r²SCAN+rVV10 predicts that hcp Os(0001)/cubic BAs(110) (remark: this method failed a lab check: work of separation) has an interface separation energy of 3.06 J/m². r²SCAN+rVV10 gives fcc Cu(111)/tetragonal BaNb7O9(001) an interface separation energy of 1.36 J/m², a shortest distance across the interface of 2.48 Å and a ΔΦ (Cu relative to BaNb7O9) of 1.97 eV.